DFT results

We ran DFT-r2SCAN on an O atom (bonded to 3 Ga and 1 Zn; 3.32 Å from the defect) at an O vacancy (charge 0; the missing O was bonded to 3 Ga; nearest metals Ga at 1.4 Å, Ga at 1.6 Å, Ga at 3.3 Å, Zn at 3.3 Å and Zn at 3.3 Å) in amorphous In-Ga-Zn-O (In:Ga:Zn = 1:3:2) (remark: not checked against measurements; a learned potential made the glass; with the core hole its sign may differ) and found that its O 1s XPS binding energy shift (initial-state approximation) referenced to the mean of all O sites in the defect-free film is 0.78 eV and its O 1s BE shift (initial state only, same atom, defective minus pristine) is -0.06 eV.

When an O atom (bonded to 1 In and 3 Zn; 3.40 Å from the defect) at interstitial H (charge -1; as H on metal; nearest metals In at 1.8 Å, In at 2.1 Å, Zn at 2.3 Å, In at 3.2 Å and In at 3.3 Å) in amorphous In-Ga-Zn oxide (In:Ga:Zn = 5:1:3) is calculated with DFT-r2SCAN (remark: not checked against measurements; a learned potential made the glass; usually not the lowest form at this charge; includes a lasting rearrangement of the glass; without the cell's charged background, about 0.2 eV higher per unit of positive charge; with the core hole its sign may differ), the O 1s XPS binding energy shift (initial-state approximation) referenced to the mean of all O sites in the defect-free film is -0.10 eV and the O 1s BE shift (initial state only, same atom, defective minus pristine) is -0.08 eV.

We ran DFT-r2SCAN on an O atom (bonded to 3 In and 2 Zn; 2.98 Å from the defect) at interstitial H (charge -1; as a hydroxyl; nearest metals Zn at 2.4 Å, Zn at 2.5 Å, In at 2.6 Å, In at 2.6 Å and In at 2.8 Å) in amorphous indium zinc oxide with an atomic In:Zn ratio of 1:2 (remark: not checked against measurements; a learned potential made the glass; it may ionize in a larger cell; metals trap two of the electrons, and in HSE06 such forms are almost never as stable as charge +1; includes a lasting rearrangement of the glass; without the cell's charged background, about 0.2 eV higher per unit of positive charge; with the core hole its sign may differ) and found that its O 1s XPS binding energy shift (initial-state approximation) referenced to the mean of all O sites in the defect-free film is -0.43 eV and its O 1s BE shift (initial state only, same atom, defective minus pristine) is -0.11 eV.

When an O atom (bonded to 1 In and 2 Ga; 2.98 Å from the defect) at interstitial H (charge -1; as a hydroxyl; nearest metals Zn at 2.3 Å, Ga at 2.4 Å, Ga at 2.4 Å, In at 2.8 Å and In at 2.9 Å) in amorphous In-Ga-Zn-O (In:Ga:Zn = 2:2:1) is calculated with DFT-r2SCAN (remark: not checked against measurements; a learned potential made the glass; it may ionize in a larger cell; metals trap two of the electrons, and in HSE06 such forms are almost never as stable as charge +1; without the cell's charged background, about 0.2 eV higher per unit of positive charge; with the core hole its sign may differ), the O 1s XPS binding energy shift (initial-state approximation) referenced to the mean of all O sites in the defect-free film is -0.02 eV and the O 1s BE shift (initial state only, same atom, defective minus pristine) is 0.00 eV.

When an O atom (bonded to 1 In, 1 Ga and 1 Zn; 2.52 Å from the defect) at an O vacancy holding two H (charge 0; as two H on metals; the missing O was bonded to 3 Ga; nearest metals Ga at 1.8 Å, Ga at 2.0 Å, Ga at 2.4 Å, Ga at 2.8 Å and Zn at 3.2 Å) in amorphous In-Ga-Zn-O (In:Ga:Zn = 1:4:1) is calculated with DFT-r2SCAN (remark: not checked against measurements; a learned potential made the glass; with the core hole its sign may differ), the O 1s XPS binding energy shift (initial-state approximation) referenced to the mean of all O sites in the defect-free film is -0.56 eV and the O 1s BE shift (initial state only, same atom, defective minus pristine) is -0.25 eV.

When an O atom (bonded to 3 In; 3.99 Å from the defect) at interstitial H (charge +1; as a hydroxyl; nearest metals In at 2.3 Å, In at 2.6 Å, Zn at 2.6 Å, In at 2.6 Å and In at 2.8 Å) in amorphous In-Ga-Zn-O (In:Ga:Zn = 4:1:1) is calculated with DFT-r2SCAN (remark: not checked against measurements; a learned potential made the glass; without the cell's charged background, about 0.2 eV higher per unit of positive charge; with the core hole its sign may differ), the O 1s XPS binding energy shift (initial-state approximation) referenced to the mean of all O sites in the defect-free film is -0.04 eV and the O 1s BE shift (initial state only, same atom, defective minus pristine) is 0.15 eV.

When an O atom (bonded to 1 In and 2 Ga; 1.68 Å from the defect) at an O vacancy holding two H (charge +2; as one H on metal and a hydroxyl; the missing O was bonded to 1 In, 1 Ga and 2 Zn; nearest metals In at 1.8 Å, Zn at 2.0 Å, Zn at 2.2 Å, Ga at 2.4 Å and Zn at 3.6 Å) in amorphous In-Ga-Zn-O (In:Ga:Zn = 2:1:1) is calculated with DFT-r2SCAN (remark: not checked against measurements; a learned potential made the glass; without the cell's charged background, about 0.2 eV higher per unit of positive charge; with the core hole its sign may differ), the O 1s XPS binding energy shift (initial-state approximation) referenced to the mean of all O sites in the defect-free film is -0.03 eV and the O 1s BE shift (initial state only, same atom, defective minus pristine) is 0.42 eV.

When an O atom (bonded to 3 In and 1 Ga; 3.85 Å from the defect) at an O vacancy (charge +2; the missing O was bonded to 1 In and 3 Zn; nearest metals Zn at 2.0 Å, Zn at 2.1 Å, In at 2.3 Å, Zn at 2.6 Å and In at 3.2 Å) in a-InGaZnO₄ is calculated with DFT-r2SCAN (remark: not checked against measurements; a learned potential made the glass; without the cell's charged background, about 0.2 eV higher per unit of positive charge; with the core hole its sign may differ), the O 1s XPS binding energy shift (initial-state approximation) referenced to the mean of all O sites in the defect-free film is -0.17 eV and the O 1s BE shift (initial state only, same atom, defective minus pristine) is -0.03 eV.